orthorhombic Ti6Ge5 [No. 72], structure optimized with r2SCAN, axes chosen so that b > a > c by GGA-PBEsol → ⟨vF⟩ 1.76 ×10⁵ m/s
LaPdAs [P63/mmc], r2SCAN structure by GGA-PBEsol → ⟨vF⟩ 3.25 ×10⁵ m/s
rhombohedral Pb2Ni3S2 [No. 166], geometry optimized at the r²SCAN level by LAK → ⟨vF⟩ 3.29 ×10⁵ m/s
CrB-type strontium monosilicide, structure optimized with r2SCAN, axes chosen so that b > a > c by LAK → ⟨vF⟩ 4.64 ×10⁵ m/s
LaPtSn [P-62m], r2SCAN structure by LAK → ⟨vF⟩ 4.11 ×10⁵ m/s
orthorhombic PtCuAsS2 [No. 36], r2SCAN cell and atomic positions, with b > c > a by r2SCAN+SOC (remark: its Fermi surface is small, so slight doping could change this greatly; it has a gap, or nearly one, in some functional, so may be no metal) → ⟨vF⟩ 2.54 ×10⁵ m/s
tetragonal Tl2Hg2Ba [No. 136], geometry optimized at the r²SCAN level by r2SCAN+SOC → ⟨vF⟩ 3.88 ×10⁵ m/s
hexagonal AlPdY [No. 189], geometry optimized at the r²SCAN level by r2SCAN+SOC → ⟨vF⟩ 4.81 ×10⁵ m/s
CaPdIn4 [Cmcm], r2SCAN structure, axes a < c < b by LAK → ⟨vF⟩ 9.40 ×10⁵ m/s
BaPd2P2 [P4/mmm], r2SCAN structure by r²SCAN → ⟨vF⟩ 9.04 ×10⁵ m/s
PbTi2C MAX phase, geometry optimized at the r²SCAN level by HSE → ⟨vF⟩ 6.35 ×10⁵ m/s
orthorhombic Co2MoB4 [No. 71], r²SCAN geometry, a < b < c setting by r2SCAN+SOC → ⟨vF⟩ 4.63 ×10⁵ m/s
hexagonal Ni12Zr2P7 [No. 174], geometry optimized at the r²SCAN level by HSE → ⟨vF⟩ 3.18 ×10⁵ m/s
monoclinic calcium diantimonide [No. 11], structure optimized with r2SCAN, axes chosen so that c > a > b by r²SCAN (remark: without dispersion, so weakly bound layers or chains may lie too far apart) → ⟨vF⟩ 5.50 ×10⁵ m/s
Zr5RuSb3 [P63/mcm], r2SCAN structure by r²SCAN → ⟨vF⟩ 2.61 ×10⁵ m/s
Sc4Ir7Ge6 [Im-3m], r2SCAN structure by GGA-PBEsol → ⟨vF⟩ 3.31 ×10⁵ m/s
orthorhombic Ru3La2Ge5 [No. 72], structure optimized with r2SCAN, axes chosen so that b > a > c by GGA-PBEsol → ⟨vF⟩ 3.21 ×10⁵ m/s
orthorhombic Sn2Ga3Ni5 [No. 63], r2SCAN cell and atomic positions, with b > c > a by GGA-PBEsol → ⟨vF⟩ 5.46 ×10⁵ m/s
Heusler AlHfPd2 [No. 225], geometry optimized at the r²SCAN level by r²SCAN (remark: the lattice has imaginary phonons at 295 K in one or more functionals) → ⟨vF⟩ 5.41 ×10⁵ m/s
alpha-pentatantalum trisilicide [No. 140], geometry optimized at the r²SCAN level by GGA-PBEsol → ⟨vF⟩ 5.27 ×10⁵ m/s
tetragonal Ga4La3Cl [No. 140], geometry optimized at the r²SCAN level by LAK → ⟨vF⟩ 4.82 ×10⁵ m/s
tetragonal Al2BaGe2 [No. 139], geometry optimized at the r²SCAN level by r²SCAN → ⟨vF⟩ 5.22 ×10⁵ m/s
orthorhombic RuLuGe [No. 62], structure optimized with r2SCAN, axes chosen so that c > a > b by r2SCAN+SOC → ⟨vF⟩ 3.11 ×10⁵ m/s
ZnAu3 (R2), crystal structure from r²SCAN, lattice constants ordered c < b < a by HSE → ⟨vF⟩ 10.9 ×10⁵ m/s
Bi7Cu4S12 [C2/m], r2SCAN structure, axes b < c < a by r²SCAN → ⟨vF⟩ 5.04 ×10⁵ m/s
hexagonal AuLuGe [No. 186], geometry optimized at the r²SCAN level by GGA-PBEsol → ⟨vF⟩ 4.27 ×10⁵ m/s
Ta3Ru5B2 [P4/mbm], r2SCAN structure by r2SCAN+SOC → ⟨vF⟩ 5.65 ×10⁵ m/s
antiperovskite AlLa3C, geometry optimized at the r²SCAN level by r2SCAN+SOC → ⟨vF⟩ 3.14 ×10⁵ m/s
SnMo6S8 [R-3], r2SCAN structure by r2SCAN+SOC → ⟨vF⟩ 1.71 ×10⁵ m/s
cubic Pb3Sr [No. 221], geometry optimized at the r²SCAN level by GGA-PBEsol (remark: the lattice has imaginary phonons at 295 K in one or more functionals) → ⟨vF⟩ 9.21 ×10⁵ m/s
hexagonal CdAuLa [No. 189], geometry optimized at the r²SCAN level by GGA-PBEsol → ⟨vF⟩ 4.00 ×10⁵ m/s
CaPtGe2 [Immm], r2SCAN structure, axes a < b < c by GGA-PBEsol → ⟨vF⟩ 5.84 ×10⁵ m/s